Calculated properties

CsGa(SeO3)2 (C2/m, no. 12) | r2SCAN shifted to the HSE06 gap | direct absorption onset at α = 1 μm⁻¹ 5.87 eV | computed absorption onset relative to the band gap 0.08 eV | direct absorption onset at α = 10 μm⁻¹ 6.08 eV | direct-transition absorption coefficient α(589 nm) 0.00 per μm | ideal solar cell efficiency for a 0.5 μm thick absorber with direct absorption only 0.0 %
Na6P4O10·4H2O (P-1, no. 2) | r2SCAN shifted to the HSE06 gap | direct absorption onset at α = 1 μm⁻¹ 4.96 eV | computed absorption onset relative to the band gap 0.00 eV | direct absorption onset at α = 10 μm⁻¹ 5.00 eV | direct-transition absorption coefficient α(589 nm) 0.00 per μm | ideal solar cell efficiency for a 0.5 μm thick absorber with direct absorption only 0.0 %
CsZnPO4 (caesium zinc phosphate) (Pna2_1, no. 33) | r2SCAN shifted to the HSE06 gap | direct absorption onset at α = 1 μm⁻¹ 6.84 eV | computed absorption onset relative to the band gap 0.86 eV | direct absorption onset at α = 10 μm⁻¹ 7.56 eV | direct-transition absorption coefficient α(589 nm) 0.00 per μm | ideal solar cell efficiency for a 0.5 μm thick absorber with direct absorption only 0.0 %
Li2SrTa2O7 (I4/mmm) | r2SCAN shifted to the HSE06 gap | direct absorption onset at α = 1 μm⁻¹ 4.85 eV | computed absorption onset relative to the band gap 1.16 eV | direct absorption onset at α = 10 μm⁻¹ 5.01 eV | direct-transition absorption coefficient α(589 nm) 0.00 per μm | ideal solar cell efficiency for a 0.5 μm thick absorber with direct absorption only 0.0 %